W2Ge3 (tungsten germanide) in I4/mmm / GGA-PBEsol / formation energy: 0.14 eV/atom
MoP in P-6m2 / LDA / density of states within about 0.2 eV of the Fermi level: 0.408 states/eV per atom / mean Fermi velocity: 6.015 10⁵ m/s
Y-Al compound YAl2 in P6/mmm, +2% (0001) biaxial strain / GGA-PBEsol / density of states within about 0.2 eV of the Fermi level: 0.403 states/eV per atom / mean Fermi velocity: 5.712 10⁵ m/s / mean in-plane stress, positive in tension: 2.837 GPa
ordered Rb0.5Li0.5IO3 in Pm / HSE12s / calculated smallest direct gap: 4.921 eV / hole mass (harmonic mean over directions): 0.994 m_e / shear modulus (Hill average): 11.40 GPa / Young's modulus (Hill average): 26.15 GPa / Poisson's ratio (Hill average): 0.147 / longitudinal speed of sound in a polycrystal: 2.742 km/s
Hf-Au-Ga compound HfAuGa in F-43m / PBEsol0 / calculated band gap: 1.49 eV
NbMoTe4 (niobium molybdenum telluride) in P-6m2 / LDA / volume: 24.2 Å³/atom
CsOsF6 in R-3, -3% uniaxial strain along [1-100] / GGA-PBEsol / largest spin moment on one atom: 1.587 μB
BaAuAgSnGe in C2 / LDA (remark: doubtful: it includes the strain energy of another functional's geometry) / energy of mixing from BaAuAgGe2 and BaAuAgSn2 in the I-4m2 structure: 6.370 meV/atom